{"compound": "polar orthorhombic (Pca21) HfO2 with Sr on 6.25% of the cation sites and compensating vacancies on 3.12% of the O sites", "system": "clamped to the polar phase's (111) plane at 0% biaxial strain, in its own lowest orientation, one quasi-random Hf30Sr2O62 cell", "method": "r2SCAN+rVV10", "mean Bader net atomic charge on strontium [e]": 1.59, "mean Bader net atomic charge on hafnium [e]": 2.72, "mean Bader net atomic charge on oxygen [e]": -1.37}
{"compound": "Sr-doped antipolar orthorhombic Pbca Hf₀.₅Zr₀.₅O₂ with 3.12% Sr on the cation sites and 1.56% charge-compensating O vacancies on the O sites", "system": "epitaxially strained to the (001) plane of the polar phase at 0% biaxial strain, in its own lowest-energy orientation, single Zr₁₆Hf₁₅SrO₆₃ SQS", "method": "r2SCAN+rVV10", "mean Bader net atomic charge on strontium [e]": 1.60, "mean Bader net atomic charge on hafnium [e]": 2.73, "mean Bader net atomic charge on zirconium [e]": 2.69, "mean Bader net atomic charge on oxygen [e]": -1.36}